Simulation summary

Calculations on the etch step (*O)2SiF2 + H2O(g) + H2O(g) → (*O)SiF2(OH) + *OH + H2O(g) (H2O breaking the Si-O back bond, with a second H2O as the proton's relay; once the site has reacted with 1 HF) on OH-terminated amorphous SiO2 (4.1 OH nm⁻²) (central Si with r(Si–F) = 1.57, 1.58 Å and r(Si–O) = 1.60, 1.61 Å before reaction, scissile bond 1.61 Å, A_cell = 1.45 nm²) with HSE06-D3(BJ)//r²SCAN+rVV10 with a ωB97M-V cluster correction (remark: not checked against measurements; one patch of a glass that a learned potential made; one site of one small amorphous model; the surface is metastable, as it has a lower form) yield a combined adsorption energy E_ads of both molecules in the pre-reaction complex (negative if favourable) of -1.37 eV and a reaction energy ΔE_r (free reactants → free products) of -0.45 eV.
With RPBE//r²SCAN+rVV10, we obtain for the etch step (*Si)SiF3 + HF(g) + HF(g) → *SiH + HF(g) + SiF4(g) (HF breaking the last Si-Si back bond, with a second HF as the proton's relay; once the site has reacted with 2 HF) on Si(110):H (1 H per top Si) (1.25 nm² supercell) (remark: not checked against measurements) a combined adsorption energy E_ads of both molecules in the pre-reaction complex (negative if favourable) of -0.21 eV.